DFT results

At the r2SCAN+rVV10 level, Al2S2Se quintuple layer of α-In2Se3 type (Se-Al-S-Al-S from the top) (the polar form is the one with its fourfold metal below, uniform polarization reversal at fixed lattice, starting with the fourfold metal below and sixfold above, s is the path length over all atoms) (remark: not checked against measurements) shows an electrostatic potential difference at s = 4.45 Å (top vacuum minus bottom vacuum) of 2.27 V.